First-principles data

compound & case & functional & remark & Bader charge of that O [e] \\
\hline
interstitial O in amorphous InGaZnO4 (cooled at 3 K/ps) & charge -1, with O bonded to Ga at 1.82 Å, Ga at 1.86 Å, In at 2.22 Å & r²SCAN & a learned potential made the glass & -1.28 \\
interstitial O in amorphous In-Ga oxide (In:Ga = 3:1) & charge -1, with O bonded to In at 2.11 Å, In at 2.14 Å, In at 2.49 Å & r²SCAN & a learned potential made the glass & -0.85 \\
interstitial O in amorphous In-Ga-Zn oxide (In:Ga:Zn = 3:1:1) & charge -1, with O bonded to In at 2.05 Å, In at 2.11 Å, In at 2.16 Å & r²SCAN & a learned potential made the glass; a lower form of another sort isn't counted & -1.27 \\
O interstitial in amorphous In-Ga-O (In:Ga = 1:2) & total charge -1, r(O–Ga) = 1.84 Å, 1.93 Å, 1.94 Å & r²SCAN & a learned potential made the glass & -1.31 \\
O interstitial in amorphous Ga-Zn-O (Ga:Zn = 5:1) & charge -1, with O bonded to Ga at 1.79 Å, Ga at 1.84 Å & r²SCAN & a learned potential made the glass & -1.03 \\
interstitial O in a non-crystalline In-Ga-Zn mixed oxide (In:Ga:Zn = 4:1:1 by moles of metal) & charge -1, with O bonded to In at 2.10 Å, In at 2.13 Å & r²SCAN & a learned potential made the glass & -0.78 \\
O interstitial in amorphous Ga-Zn-O (Ga:Zn = 1:5) & total charge -1, r(O–Zn) = 1.96 Å, 2.00 Å, 2.02 Å & r²SCAN & a learned potential made the glass; a lower form of another sort isn't counted & -0.84 \\
interstitial O in a non-crystalline In-Ga-Zn mixed oxide (In:Ga:Zn = 1:4:1 by moles of metal) & charge -1, with O bonded to Ga at 1.88 Å, Ga at 2.00 Å & r²SCAN & a learned potential made the glass & -0.98 \\
interstitial O in a non-crystalline In-Ga-Zn mixed oxide (In:Ga:Zn = 10:1:1 by moles of metal) & charge -1, with O bonded to In at 2.17 Å, In at 2.20 Å, In at 2.28 Å, In at 2.61 Å & r²SCAN & a learned potential made the glass & -1.06 \\
interstitial O in a non-crystalline In-Ga-Zn mixed oxide (In:Ga:Zn = 5:1:3 by moles of metal) & defect charge -1, one O–Ga bond (1.94 Å) and two O–In bonds (2.24, 2.53 Å) & r²SCAN & a learned potential made the glass & -0.95 \\